{"compound": "B2NP", "space_group": "R3m, no. 160", "method": "HSEsol", "calculated smallest direct gap [eV]": 2.296}
{"compound": "anti-Ruddlesden-Popper Sr4Sb2O", "method": "HSE06@PBE", "calculated smallest direct gap [eV]": 1.831}
{"compound": "Zn4InScO7", "space_group": "P6_3/mmc, no. 194", "method": "DFT (PBEsol)", "calculated smallest direct gap [eV]": 1.133}
{"compound": "TaNbO5", "space_group": "Pm", "method": "HSE06 hybrid DFT", "calculated smallest direct gap [eV]": 3.786}
{"compound": "InGaMgO4", "space_group": "R3m, no. 160", "system": "(0001) plane strained biaxially by +3%", "method": "DFT (PBEsol)", "calculated smallest direct gap [eV]": 1.986}
{"compound": "ordered Si2.25Ge0.75N4", "space_group": "P1, no. 1", "system": "(100) plane strained biaxially by -0.5%", "method": "optB86b-vdW", "calculated smallest direct gap [eV]": 3.943}
{"compound": "lithium niobite (LiNbO2)", "system": "(11-20) plane strained biaxially by -0.5%", "method": "HSE06@PBE", "calculated smallest direct gap [eV]": 2.378}
{"compound": "Hf2TiSnS8", "system": "sheet", "method": "HSEsol", "calculated smallest direct gap [eV]": 1.700}
{"compound": "Li6NbAsO8", "space_group": "P2, no. 3", "system": "uniaxially strained by +2% along [010]", "method": "GLLB-SC", "calculated smallest direct gap [eV]": 5.773}
{"compound": "Sr3GaNbO7", "space_group": "I4mm, no. 107", "system": "(001) plane strained biaxially by +2%", "method": "DFT (PBEsol)", "calculated smallest direct gap [eV]": 0.824}
{"compound": "ordered Hf0.5Zr0.25Ti0.25Se2", "space_group": "P-42m, no. 111", "method": "DFT (PBEsol)", "calculated smallest direct gap [eV]": 0.222}
{"compound": "PbCaHf2O6", "space_group": "Pmm2, no. 25", "method": "DFT (PBE)", "calculated smallest direct gap [eV]": 3.667}
{"compound": "SnGeO4", "space_group": "Cmmm", "method": "HSE03", "calculated smallest direct gap [eV]": 2.090}
{"compound": "rock-salt NaCl", "space_group": "Fm-3m, no. 225", "system": "at 1 GPa", "lab value": "NaCl (NaCl structure, Fm-3m) at ambient pressure: band gap = 8.5 eV (approximate value)", "method": "rSCAN", "calculated smallest direct gap [eV]": 6.032}
{"compound": "CsRbZrCl6", "space_group": "F-43m, no. 216", "system": "uniaxially strained by -0.8% along [110]", "method": "HSE06@PBE", "calculated smallest direct gap [eV]": 5.358}
{"compound": "rhombohedral BaTiO3", "system": "(0001) in-plane biaxial strain of +2%, no out-of-plane cell relaxation", "lab value": "unstrained BaTiO3 (P4mm): smallest direct gap = 3.05 eV (298 K, optical absorption)", "method": "GW (G₀W₀@PBEsol)", "calculated smallest direct gap [eV]": 4.937}